Q: What does HSE06 on r2SCAN+rVV10 geometries give for a polar o-phase (Pca21) HfO2 (101) film with 6 layers of metal ions and vacuum on both sides (polar axis [001], no adsorbates) (remark: not checked against measurements; it may have no barrier to the lower form; only metastable; the k-mesh can miss a band edge)?
A: The E_vac − E_CBM(bulk) at the positive polar face is 0.27 eV and the electron affinity E_vac − EC (bulk EC, surface with negative bound polarization charge) is 2.48 eV.

Q: What does one-shot HSE06 on r2SCAN+rVV10 orbitals and geometries give for a free-standing (111) film of 2 cation layers cut from monoclinic (P21/c) Hf0.5Zr0.5O2 (Hf and Zr in alternate planes, with 4 H2O taken up on each face per 49 Å² cell) (remark: not checked against measurements; sensitive to the arrangement of H; the k-mesh can miss a band edge)?
A: The EEA from the bulk CB edge on the high-vacuum-level side of the film is 1.80 eV and the electron affinity (EA) based on the bulk conduction band edge, on the side where the vacuum level is lower is 1.64 eV.

Task: estimate the one-shot HSE06 on r2SCAN+rVV10 orbitals and geometries result for a free-standing (001) slab of nonpolar orthorhombic (Pbcn) ZrO2 with 6 cation layers (indexing cell 5.0 Å × 5.6 Å × 5.2 Å, H2O uptake of 2 per 28 Å² per side) (remark: not checked against measurements; the Pbcn crystal isn't quite a minimum; it may have no barrier to the lower form; sensitive to the arrangement of H; only metastable; the k-mesh can miss a band edge).
Answer: Eea relative to the bulk conduction-band edge (mean of both sides) 1.38 eV